Simulation summary

compound & case & theory & remark & vertical level above valence band of GaN (charge 0 to -1) [eV] & relaxation energy after the vertical transition (charge 0 to -1) [eV] & vertical level above valence band of GaN (charge -1 to 0) [eV] & relaxation energy after the vertical transition (charge -1 to 0) [eV] & mass-weighted displacement ΔQ between the charge states (0/-1) [amu^½ Å] \\
\hline
Al$_2$O$_3$/GaN(0001) interface with a nearby nitrogen vacancy & 6.1 Å into the GaN from interface 2, the N face, (000-1), of GaN against Al2O3, at a site bonded to 4 Ga & HSE06 & one site in one model; this method missed its lab check & 3.83 & 0.71 & 2.35 & 0.77 & 2.9 \\